Calculated properties

L12-ordered Cu₃Ag by DFT (PBEsol) → enthalpy of formation 0.07 eV atom⁻¹
GaRbP (#12) by r2SCAN meta-GGA → unit-cell parameter a 10.64 Å, cell length b 3.986 Å, c-axis length 8.365 Å
GaSbO₄ (#12) by HSE06 hybrid DFT → unit-cell parameter a 12.39 Å, cell length b 3.860 Å, c-axis length 6.512 Å, mass per unit volume 5.699 g/cm^3, mean nearest-neighbour distance 1.898 Å, lattice angle β of the conventional cell 107.1 deg [measured: GaSbO4 (tetragonal, P42/mnm): density 6.57 g/cm³]
GaIn₄As₅ (#82) by MACE-MPA-0 (machine-learned potential) → lowest ω_opt(Γ) (< 0 if imaginary) 61.88 1/cm
Sb₃AsTe₃ (#12), neutral missing Sb atom (v_Sb) (site 2 of 3), cell size N_atoms = 42 by DFT-LDA → mean density of states in a window of roughly ±0.4 eV centred on E_F 0.336 states/eV per atom
TaV2Fe3 (P4/mmm), (110) surface, 9.9 Å film by mBEEF → mean density of states in a window of roughly ±0.2 eV centred on E_F 0.701 states/eV per atom
D03 Mn₃Si, Rh replacing Si (Rh_Si), x_Rh = 6.25% by DFT (PBEsol) (remark: doubtful) → mean density of states in a window of roughly ±0.4 eV centred on E_F 0.976 states/eV per atom, spin polarisation near the Fermi level 58.59 %, net spin magnetisation per cell 17.24 Bohr magnetons, maximum site-projected spin moment 2.219 Bohr magnetons
SnGeS₂Se₂ (#11), two-dimensional (2D) nanosheet, number of layers: 4 by DFT-LDA → electron affinity χ 5.73 eV